Task: estimate the ωB97X-D3(BJ) (ωB97X-V for some structures) result for the gas-phase ligand exchange MoF5 + SiH(CH3)3 → MoHF4 + SiF(CH3)3.
Answer: activation entropy at 298 K and 1 bar relative to the separated reactants on the doublet surface -182.7 J/(mol K) and ΔE_ZPE (doublet TS minus separated reactants) 4.0 kJ/mol

Q: What does PBEsol + harmonic transition-state theory on rescaled r2SCAN geometries and vibrations give for Cl_i migration in Ag (space group Fm-3m, no. 225) (exposed to Cl2 at 1 bar, extrapolated from infinite dilution, ignoring compound formation) (remark: not checked against measurements)?
A: The log₁₀ of the permeability Φ (atoms m⁻¹ s⁻¹) at 100 °C is -18.3, the log₁₀ of the permeability Φ (atoms m⁻¹ s⁻¹) at 400 °C is -2.1 and the log₁₀ of the permeability Φ (atoms m⁻¹ s⁻¹) at 800 °C is 5.4.

Task: estimate the r2SCAN on r2SCAN+rVV10 geometries result for intact adsorbed acetone on fluorinated monoclinic HfO2(-111) surface (18.3 F/nm²) (coverage = 0.76/nm2) (remark: the surface is metastable, as it has a lower form; a bond of the surface opens).
Answer: adsorbate-induced vacuum level shift relative to the adsorbate-free surface -1.03 eV

Task: estimate the ωB97M-V/SMD//B3LYP-D4 result for wet-etch cleavage of the Si–Sb linkage in Si(OH)3–SbH2 by HF2⁻ in aqueous solution, a cluster model for antimony-doped silicon (3 additional explicit water molecules, 1 M etchant, associative mechanism) (remark: this method missed its lab check).
Answer: G_rel of the reactant complex (RC) at 25 °C, with the infinitely separated reactants set to zero 11.0 kJ/mol, ΔG‡(TS1) vs. separated reactants (Si–F formation, 25 °C) 53.2 kJ/mol, G_rel of the 1st intermediate (adduct, T = 25 °C, referenced to separated reactants) 31.9 kJ/mol, Gibbs free energy of the second intermediate (bond cleaved, new group on the central atom) relative to the separated reactants at 25 °C -9.8 kJ/mol, free energy of the third activated complex (H transfer) relative to the sum of the individual reactant free energies at 25 °C 6.5 kJ/mol and Gibbs energy ΔG of the post-reactive complex relative to the reactants at infinite separation (25 °C) -85.7 kJ/mol

Q: What does RPBE on r2SCAN geometries give for solute Ca atoms in Al2Au (space group Fm-3m, no. 225) (rich limits from the elemental reference phases or the onset of spontaneous vacancy formation, neglecting secondary compound phases) (remark: the same calculation in r2SCAN missed its lab check; may not be converged with the cell's size; this route is in doubt)?
A: The equilibrium Ea for Al-vacancy-assisted diffusion from the ground-state site, Au-rich is 1.29 eV and the activation energy for Al-vacancy-mediated diffusion at equilibrium under Al-rich conditions, referenced to the most stable site is 1.92 eV.

Q: What does PBEsol on rescaled r2SCAN geometries give for He trapped at a vacancy of Mo in Mo3Al (space group Pm-3n) (He next to 10 Mo and 4 Al) (remark: not checked against measurements)?
A: The interstitial He–vacancy binding energy without zero-point correction (positive = attractive) is 3.45 eV and the Eb(He–vacancy) for interstitial He (positive = bound, incl. r²SCAN ZPE) is 3.47 eV.

Q: What does GGA-PBEsol give for CaTiO3 perovskite (2 Bi_Ca + 1 Ca vacancy per 8 f.u.) (most stable configuration found, stress-free, Pm symmetry, pseudocubic setting (a ≤ b ≤ c)) (remark: not checked against measurements; the perovskite cell's tilts and polarity may come from its cation order)?
A: The average bond angle at the anions bridging octahedra is 154.1 ° and the max. cell-angle deviation from 90° is 1.1 °.

Q: What does TASK on r2SCAN geometries give for cubic BN (F-43m) with Mg on 1.56% of the B sites (1.3×10²¹ cm⁻³) (periodic array of neutral dopants, at the undoped r2SCAN lattice, no spin-orbit coupling) (remark: not checked against measurements; its carriers are neither clearly free nor bound)?
A: The magnetic moment per impurity atom is 0.94 Bohr magnetons, the local magnetic moment of Mg is 0.02 Bohr magnetons and the magnetization on the sites adjacent to Mg is 0.34 Bohr magnetons.